Simulation summary

rhombohedral In3Ga3AlAs7 (space group R3m)
functional: r2SCAN meta-GGA
lowest optical phonon frequency at Γ (imaginary shown as negative): 29.68 cm-1
lattice thermal conductivity (κxx + κyy + κzz)/3 at 300 K: 16.99 W/(m·K)
in-plane (⊥ c) lattice thermal conductivity at 300 K: 19.25 W/(m·K)
c-axis lattice thermal conductivity at 300 K: 12.47 W/(m·K)
mean κ_lat of the monoisotopic crystal at T = 300 K: 17.11 W/(m·K)

tetragonal YNiHgGe2 (space group I-4m2)
functional: DFT (PBEsol)
lowest optical phonon frequency at Γ (imaginary shown as negative): 26.39 cm-1

SrAl2S4 (space group I422), +1.6% biaxial strain in the (110) plane, other dimensions held
functional: PBEsol+D3(BJ)
lowest optical phonon frequency at Γ (imaginary shown as negative): 56.40 cm-1

tetragonal Cd4S2SeTe (space group I-42m)
functional: PET-MAD-S 1.6 (machine-learned potential)
lowest optical phonon frequency at Γ (imaginary shown as negative): 45.61 cm-1
lattice thermal conductivity (κxx + κyy + κzz)/3 at 300 K: 5.022 W/(m·K)
in-plane (⊥ c) lattice thermal conductivity at 300 K: 5.233 W/(m·K)
c-axis lattice thermal conductivity at 300 K: 4.601 W/(m·K)
mean κ_lat of the monoisotopic crystal at T = 300 K: 5.093 W/(m·K)

CdI2-type NiO2, +0.8% uniaxial strain along [1-100]
functional: SevenNet-0+D3(BJ) (machine-learned potential)
lowest optical phonon frequency at Γ (imaginary shown as negative): 359.0 cm-1

CaCuPtSi2 (space group I-4m2), -1.2% biaxial strain in the (001) plane
functional: HSEsol
lowest optical phonon frequency at Γ (imaginary shown as negative): 108.1 cm-1

BaNi2P2 (space group I4/mmm)
functional: CHGNet 0.3.0 (machine-learned potential)
lowest optical phonon frequency at Γ (imaginary shown as negative): 70.01 cm-1

orthorhombic Ge2Sn5Si (space group Cmm2), +3% biaxial strain in the (001) plane, other dimensions held
functional: SevenNet-0 (machine-learned potential)
lowest optical phonon frequency at Γ (imaginary shown as negative): 33.00 cm-1

CoSF (space group P3m1), on the lattice of IrSF
functional: rVV10
lowest optical phonon frequency at Γ (imaginary shown as negative): 170.1 cm-1

B2NP (space group Pmc21), +2.4% biaxial strain in the (001) plane
functional: DFT (PBEsol)
lowest optical phonon frequency at Γ (imaginary shown as negative): 241.6 cm-1
lattice thermal conductivity (κxx + κyy + κzz)/3 at 300 K: 74.66 W/(m·K)
mean κ_lat of the monoisotopic crystal at T = 300 K: 79.12 W/(m·K)

EuAg2Si2 (space group I4/mmm)
functional: DFT (PBEsol)
lowest optical phonon frequency at Γ (imaginary shown as negative): 102.0 cm-1

orthorhombic Sr2CuO3 (space group Immm), +2.4% biaxial strain in the (001) plane
functional: HSE06 hybrid DFT
lowest optical phonon frequency at Γ (imaginary shown as negative): 112.6 cm-1

K2NiF4-type Rb2MgF4 (space group I4/mmm), +3% uniaxial strain along [100]
functional: HSE06 hybrid DFT
lowest optical phonon frequency at Γ (imaginary shown as negative): 78.03 cm-1

Ti3Ir2PdGaAl2 (space group Amm2)
functional: SevenNet-l3i5 (machine-learned potential)
lowest optical phonon frequency at Γ (imaginary shown as negative): 65.79 cm-1

Ta4Nb4NiPd3 (space group I4mm), at 6 GPa
functional: DFT (PBEsol)
lowest optical phonon frequency at Γ (imaginary shown as negative): 57.55 cm-1

orthorhombic CaLaIrCu (space group Amm2)
functional: DFT (PBEsol)
lowest optical phonon frequency at Γ (imaginary shown as negative): 87.72 cm-1

monoclinic HfTiSe6 (space group Pm)
functional: rVV10
lowest optical phonon frequency at Γ (imaginary shown as negative): 37.66 cm-1

tetragonal In3P2N (space group I-4m2)
functional: DFT (PBEsol)
lowest optical phonon frequency at Γ (imaginary shown as negative): 55.75 cm-1
lattice thermal conductivity (κxx + κyy + κzz)/3 at 300 K: 23.37 W/(m·K)
in-plane (⊥ c) lattice thermal conductivity at 300 K: 25.54 W/(m·K)
mean κ_lat of the monoisotopic crystal at T = 300 K: 23.44 W/(m·K)

trigonal PbSi3Ge4 (space group P3m1)
functional: PET-OMat-S (machine-learned potential)
lowest optical phonon frequency at Γ (imaginary shown as negative): 32.84 cm-1

tetragonal La3Zn2Ga (space group P4/mmm), -1.5% biaxial strain in the (100) plane
functional: HSE06 hybrid DFT
lowest optical phonon frequency at Γ (imaginary shown as negative): 50.16 cm-1

PdSnSeS2 (space group C2/m)
functional: rev-vdW-DF2
lowest optical phonon frequency at Γ (imaginary shown as negative): 28.96 cm-1

rhombohedral Sc4Zn3Si (space group R-3m)
functional: DFT (PBEsol)
lowest optical phonon frequency at Γ (imaginary shown as negative): 94.90 cm-1
phonon contribution to the basal-plane electrical resistivity at 300 K: 39.00 uOhm cm
phonon resistivity ρph parallel to c at T = 300 K: 44.12 uOhm cm
e-ph coupling constant: 0.215
electron mean free path (EMFP) at 300 K: 5.530 nm

tetragonal TiMo7 (space group P4/mmm), -3% biaxial strain in the (001) plane
functional: DFT (PBEsol)
lowest optical phonon frequency at Γ (imaginary shown as negative): 159.7 cm-1

rhombohedral GeSbS3 (space group R-3)
functional: DFT-LDA
lowest optical phonon frequency at Γ (imaginary shown as negative): 43.26 cm-1

Mn3AuN (space group Pm-3m)
functional: r2SCAN meta-GGA
remark: not the ground state
lowest optical phonon frequency at Γ (imaginary shown as negative): 128.7 cm-1

zincblende HgSe (space group F-43m), +2% biaxial strain in the (110) plane
functional: DFT (PBEsol)
lowest optical phonon frequency at Γ (imaginary shown as negative): 115.3 cm-1

LuBiO2S (space group P3m1)
functional: PET-OMAD-S (machine-learned potential)
lowest optical phonon frequency at Γ (imaginary shown as negative): 81.35 cm-1
lattice thermal conductivity (κxx + κyy + κzz)/3 at 300 K: 3.704 W/(m·K)
in-plane (⊥ c) lattice thermal conductivity at 300 K: 4.030 W/(m·K)
c-axis lattice thermal conductivity at 300 K: 3.053 W/(m·K)
mean κ_lat of the monoisotopic crystal at T = 300 K: 3.707 W/(m·K)

monoclinic Ba2BiNbO6 (space group C2/m), -0.8% uniaxial strain along [001]
functional: DFT (PBEsol)
lowest optical phonon frequency at Γ (imaginary shown as negative): 56.90 cm-1
orientationally averaged electronic relative permittivity εr,∞: 6.054
long-wavelength index of refraction (isotropic average): 2.460

SnSi4C (space group Imm2), at 12 GPa
functional: r2SCAN meta-GGA
lowest optical phonon frequency at Γ (imaginary shown as negative): 78.90 cm-1

orthorhombic BaSrGa4S4Se4 (space group C222), at 4 GPa
functional: HSE06 hybrid DFT
lowest optical phonon frequency at Γ (imaginary shown as negative): 33.60 cm-1

tetragonal Hg2Zn2Se3Te (space group P-4m2)
functional: DFT (PBEsol)
lowest optical phonon frequency at Γ (imaginary shown as negative): 13.82 cm-1

tetragonal Sb4AlP4As (space group I-4m2)
functional: HSE06 hybrid DFT
lowest optical phonon frequency at Γ (imaginary shown as negative): -50.99 cm-1